DFT results

formula & symmetry & theory & electrons per atom (filled shells, Ga 4s) & band centre from the valence band top (filled shells, Ga 4s) [eV] & electrons per atom (filled shells, Ga 4p) & band centre from the valence band top (filled shells, Ga 4p) [eV] & electrons per atom (filled shells, Sn 5s) & band centre from the valence band top (filled shells, Sn 5s) [eV] \\
\hline
Ga4SnO8 & C2/m & DFT-r2SCAN & 0.5 & -5.66 & 0.7 & -3.37 & 0.6 & -6.40 \\